Computed values

* Cu2MoTi5 (I4/mmm, #139), neutral point defect Ti_Mo, 32-atom simulation cell: r²SCAN density of states N(E) averaged over approximately E_F ± 0.4 eV 1.257 states/eV per atom
* orthorhombic vanadium(V) oxide (Pmmn, #59), point defect Ta_V, 1-in-8 replacement: r²SCAN a-axis length 3.582 Å, lattice parameter b 11.76 Å, lattice parameter c 4.200 Å, mean dopant-site bond length (CN = 5) 1.935 Å, volumetric strain based on volume per atom -0.807 %